Simulation summary

## orthorhombic indium antimonide (space group Pmmn, orthorhombic)
DFT (LDA) results
remark: doubtful: it includes the strain energy of another functional's geometry
formation enthalpy: 0.01 eV/atom
experimental value: InSb (cubic, F-43m): formation enthalpy = -30.5 kJ/mol, or -0.158 eV/atom (298 K)

## orthorhombic TiMoTe$_4$ (space group Pmn2$_1$, orthorhombic)
DFT (LDA) results
remark: doubtful: it includes the strain energy of another functional's geometry
formation enthalpy: -0.44 eV/atom